formula & space group & theory & result \\
\hline
Ca2MgO6Po & P21/c & HSE06 & theoretical min. direct gap 3.47 eV; theoretical band gap with SOC 3.32 eV; theoretical direct band gap with SOC 3.50 eV \\
Nowotny–Juza AsCdLi & - & HSE06 & theoretical min. direct gap 0.69 eV; theoretical band gap with SOC 0.60 eV \\
AsBaGa & P3m1 & HSE06 & theoretical min. direct gap 0.96 eV; theoretical band gap with SOC 0.44 eV \\
O6PbSnSr2 & P21/c & HSE06 & theoretical min. direct gap 2.30 eV; theoretical band gap with SOC 2.30 eV; theoretical direct band gap with SOC 2.30 eV \\